First-principles data

RPBE//r²SCAN+rVV10 predicts that the reaction HCl(g) → Cl(surface) + 1/2 H2(g) on rhodium (111) surface, bare before adsorption, with 16.1 × 10¹⁴ Cl atoms/cm² adsorbed (0.75 nm² surface cell) (remark: r2SCAN+rVV10 missed its lab check; a rebuilt layer, which a real surface needn't reach; r2SCAN+rVV10's magnetism here may be an artefact) has a mean ΔE_rxn from zero up to this coverage of 0.16 eV.
RPBE//r²SCAN+rVV10 predicts that the reaction H(surface) + 1/2 F2(g) → F(surface) + 1/2 H2(g) on Ge(111) with top-site H termination (one H per top Ge atom) and 4.8 F per nm² substituted for H (1.25 nm² surface cell) (remark: r2SCAN+rVV10 missed its lab check on metals) has a mean ΔE_rxn from zero up to this coverage of -2.95 eV.
RPBE//r²SCAN+rVV10 predicts that the reaction F(g) → F(surface) on iridium (100) surface, bare before adsorption, with 10.2 × 10¹⁴ F atoms/cm² adsorbed (1.18 nm² surface cell) (remark: r2SCAN+rVV10 missed its lab check) has a mean ΔE_rxn from zero up to this coverage of -3.16 eV.
HSE06//r²SCAN+rVV10 gives the reaction HCl(g) → HCl(surface, split or whole) on AlN(0001) after 8.0 HCl per nm² adsorb on a surface having three Al–NH2 and one Al–NH3 per four top-layer Al atoms (1.00 nm² surface cell) (remark: not checked against measurements; the polar slab has an unscreened field) a mean ΔE_rxn from zero up to this coverage of -1.24 eV and a mean differential reaction energy over the coverage step from 6.0 per nm² to this coverage of -1.33 eV.
r²SCAN+rVV10 gives the reaction HF(g) → HF(surface, split or whole) on initially bare tetragonal SrTiO3(001), TiO2-ended, after adsorbing 5.0 HF per nm² (1.21 nm² cell) (remark: not checked against measurements; a rebuilt layer, which a real surface needn't reach) a mean ΔE_rxn from zero up to this coverage of -2.01 eV and a mean differential reaction energy over the coverage step from 2.5 per nm² to this coverage of -2.00 eV.
RPBE//r²SCAN+rVV10 gives the reaction HF(g) → HF(surface, split or whole) on rearranged form of fluorinated wurtzite ZnO(10-10), with F, after adsorbing 1.5 HF per nm² (1.34 nm² cell) (remark: not checked against measurements; a rebuilt layer, which a real surface needn't reach) a mean ΔE_rxn from zero up to this coverage of -0.23 eV and a mean differential reaction energy over the coverage step from 0.7 per nm² to this coverage of -0.19 eV.
rev-vdW-DF2//r²SCAN+rVV10 predicts that the reaction Br(g) → Br(surface) on Br adsorbed on clean GaAs(110), coverage 3.0 nm⁻² (1.35 nm² surface cell) (remark: r2SCAN+rVV10 missed its lab check on metals; a rebuilt layer, which a real surface needn't reach) has a mean ΔE_rxn from zero up to this coverage of -2.82 eV.
rev-vdW-DF2//r²SCAN+rVV10 gives the reaction 1/2 Br2(g) → Br(surface) on initially bare ZrN(100), after adsorbing 4.8 Br per nm² (0.84 nm² cell) (remark: not checked against measurements) a mean ΔE_rxn from zero up to this coverage of -2.60 eV and a mean differential reaction energy over the coverage step from 2.4 per nm² to this coverage of -2.47 eV.
RPA@PBEsol//r²SCAN+rVV10 gives the reaction 1/2 H2(g) → H(surface) on H adsorbed on clean GaN(10-10), coverage 2.0 nm⁻² (0.99 nm² surface cell) (remark: not checked against measurements) a mean ΔE_rxn from zero up to this coverage of -0.87 eV.
RPBE//r²SCAN+rVV10 predicts that the reaction HF(g) → HF(surface, split or whole) on β-Si3N4(0001) with 6.0 F and 6.0 NH per nm², after adsorbing 4.0 HF per nm² (1.50 nm² cell) (remark: not checked against measurements; a rebuilt layer, which a real surface needn't reach) has a mean differential reaction energy over the coverage step from 2.7 per nm² to this coverage of -0.97 eV.
RPBE//r²SCAN+rVV10 gives the reaction HBr(g) → HBr(surface, split or whole) on initially bare rutile TiO2(110), after adsorbing 5.2 HBr per nm² (1.15 nm² cell) (remark: not checked against measurements; a rebuilt layer, which a real surface needn't reach; sensitive to the slab's thickness) a mean ΔE_rxn from zero up to this coverage of -0.18 eV and a mean differential reaction energy over the coverage step from 3.5 per nm² to this coverage of 0.40 eV.
HSE06//r²SCAN+rVV10 predicts that the reaction HF(g) → HF(surface, split or whole) on initially bare α-Al2O3(0001) slab carrying 7.3 adsorbed HF per nm² (1.37 nm² surface cell) (remark: not checked against measurements; a rebuilt layer, which a real surface needn't reach) has a mean differential reaction energy over the coverage step from 5.1 per nm² to this coverage of -1.68 eV.